## Pb(111)/1L MoSSe (Se side down) contact
r²SCAN+rVV10 results
unrelaxed separation energy per unit area: 0.413 J/m2
vertical separation d$_{z}$ at the interface: 3.38 Å
work function Φ of the contact: 3.87 eV
vacuum-level shift ΔE$_{vac}$ upon sheet adsorption: 1.12 eV

## CrN(100) covered by SrS$_{2}$(112)
r²SCAN+rVV10 with HSE06 band edges results
valence band lineup (film measured from the substrate): -0.220 eV
conduction band lineup (film measured from the substrate): 0.537 eV

## SrV$_{2}$O$_{6}$(100)/Sc$_{2}$O$_{2}$S(0001)
r²SCAN+rVV10 results
ideal work of separation: 0.285 J/m2
minimum distance across the interface d$_{min}$: 2.22 Å
interface dipole potential: 0.601 eV

## Ba0.5Ca0.5Zr0.75Ge0.25O3/BiAl0.25Sc0.75O3 heterostructure, strained to AgNbO3 (001)
a dielectric-dependent hybrid + spin-orbit coupling results
remark: this method failed a lab check: barrier for electrons
conduction band lineup (second layer measured from the first layer): -0.835 eV